DFT results

Cu2HgSiTeS3 (Cm) by r²SCAN -> net magnetization 0.00 μB per atom
tetragonal LiRhPdSb (P4/nmm) by r²SCAN -> mass density 9.25 g cm⁻³, signed distance to the hull of all other phases (positive above) 9 meV atom⁻¹, energy of cohesion 4.01 eV per atom, density of states at the Fermi level 0.29 per eV per atom